First-principles data

[r2SCAN+rVV10] tetragonal BeCdGe₂P₄ [I4̄]: elongation of the equilibrium shape = 1.2, flatness of the equilibrium shape = 1, mean surface energy of the equilibrium shape = 0.99 J/m², formation energy of a 5 nm particle = -0.053 eV per atom, sphericity of the equilibrium shape = 0.945
[r2SCAN+rVV10] ScZr3O [Pm-3m]: elongation of the equilibrium shape = 1, flatness of the equilibrium shape = 1, share of the equilibrium shape on its main form of face = 47 %, mean surface energy of the equilibrium shape = 1.743 J/m², formation energy of a 5 nm particle = -0.920 eV per atom, sphericity of the equilibrium shape = 0.94
[r2SCAN+rVV10] orthorhombic Sc₃Se [Cmcm]: elongation of the equilibrium shape = 1.05, flatness of the equilibrium shape = 1.15, share of the equilibrium shape on its main form of face = 26 %, mean surface energy of the equilibrium shape = 1.275 J/m², formation energy of a 5 nm particle = -0.704 eV per atom, sphericity of the equilibrium shape = 0.95
[r2SCAN+rVV10] CaLa5Se8 [I-4]: elongation of the equilibrium shape = 1, flatness of the equilibrium shape = 1.029, mean surface energy of the equilibrium shape = 0.80 J/m², formation energy of a 5 nm particle = -2.171 eV per atom, sphericity of the equilibrium shape = 0.97
[DFT-r2SCAN] orthorhombic SrSc₂O₄ (strontium scandate) [Cmcm]: elongation of the equilibrium shape = 1.33, flatness of the equilibrium shape = 1.09, share of the equilibrium shape on its main form of face = 56 %, mean surface energy of the equilibrium shape = 1.08 J/m², formation energy of a 5 nm particle = -3.499 eV per atom, sphericity of the equilibrium shape = 0.869
[DFT-r2SCAN] Zr6C2N [P42/mnm]: elongation of the equilibrium shape = 1.18, flatness of the equilibrium shape = 1, share of the equilibrium shape on its main form of face = 44 %, mean surface energy of the equilibrium shape = 2.095 J/m², formation energy of a 5 nm particle = -0.642 eV per atom, sphericity of the equilibrium shape = 0.96
[DFT-r2SCAN] orthorhombic Sc₂TiN [Immm]: elongation of the equilibrium shape = 1.01, flatness of the equilibrium shape = 1.361, share of the equilibrium shape on its main form of face = 32 %, mean surface energy of the equilibrium shape = 1.58 J/m², formation energy of a 5 nm particle = -0.811 eV per atom, sphericity of the equilibrium shape = 0.89
[DFT-r2SCAN] tetragonal FeNiPt₂ [P4/mmm]: elongation of the equilibrium shape = 1, flatness of the equilibrium shape = 1.02, mean surface energy of the equilibrium shape = 2.02 J/m², formation energy of a 5 nm particle = -0.084 eV per atom, sphericity of the equilibrium shape = 0.92